Calculated properties

tetragonal Pt2Si(112)/cubic BeS(110); r²SCAN+rVV10 with HSE06 band edges (remark: this method failed a lab check: a barrier's change between two metals on one substrate); n-type Schottky barrier: 1.72 eV; p-type Schottky barrier: 2.36 eV
Ru/In2AsP(110) Schottky contact; r²SCAN; specific interfacial energy: 0.923 J/m^2
tetragonal SnO2(101)/SiO2(101) [P41212] stack, coincidence cell 3; r²SCAN+rVV10; shortest distance across the interface: 1.65 Å
cubic CaSe(100)/cubic GeTe(100) stack, coincidence cell 2; r²SCAN+rVV10; work of interfacial separation: 0.402 J/m^2; shortest distance across the interface: 2.77 Å; interface dipole: -0.563 eV
tetragonal SnO(001) deposited on cubic GaP(100); r²SCAN+rVV10 with HSE06 band edges; valence band offset E_v(SnO) − E_v(GaP): 0.00246 eV; conduction band offset E_c(SnO) − E_c(GaP): -1.97 eV
B1 CdO(100)/tetragonal TeO2(101) stack; r²SCAN+rVV10; work of interfacial separation: 0.720 J/m^2; shortest distance across the interface: 2.10 Å; interface dipole: -0.695 eV
ScSi/Cd2SeTe(110) Schottky contact; r²SCAN; specific interfacial energy: -0.520 J/m^2
trigonal MgBr2(0001)/tetragonal Si3Ge(210) [diamond structure (310)] stack; r²SCAN+rVV10; work of interfacial separation: 0.131 J/m^2; shortest distance across the interface: 3.29 Å; interface dipole: -0.250 eV
hexagonal Ru(0001)/orthorhombic PtSi(100) stack; r²SCAN+rVV10; work of interfacial separation: 4.06 J/m^2; shortest distance across the interface: 2.27 Å; work function of Ru minus that of PtSi: 0.0267 eV
rhombohedral YOF(0001) deposited on tetragonal Bi2O2Se(101); r²SCAN+rVV10 with HSE06 band edges; valence band offset E_v(YOF) − E_v(Bi2O2Se): -2.88 eV; conduction band offset E_c(YOF) − E_c(Bi2O2Se): 2.83 eV
cubic CaTe(100)/orthorhombic Si2CN4(100) stack; r²SCAN+rVV10; work of interfacial separation: 0.905 J/m^2; shortest distance across the interface: 2.32 Å; interface dipole: -1.09 eV
cubic Ca(110)/cubic SrHg(110) stack; r²SCAN+rVV10; work of interfacial separation: 1.28 J/m^2; shortest distance across the interface: 3.15 Å; work function of Ca minus that of SrHg: -0.0518 eV
body-centered cubic K(111)/hexagonal AuSn(0001) stack; r²SCAN+rVV10; work of interfacial separation: 1.02 J/m^2; shortest distance across the interface: 3.13 Å; work function of K minus that of AuSn: -2.34 eV
ErTaIr6 in P4/mmm, (221) surface; r²SCAN; γ_surf: 2.5 J/m^2
face-centered cubic Pt(100)/pyrite-type PdAs2(100) stack; r²SCAN+rVV10; work of interfacial separation: 3.17 J/m^2; shortest distance across the interface: 2.36 Å; work function of Pt minus that of PdAs2: 0.710 eV
Fm-3m LaH2(110) on Fm-3m SrF2(110), fit 3; r²SCAN+rVV10; shortest distance across the interface: 2.52 Å; interface dipole: 0.896 eV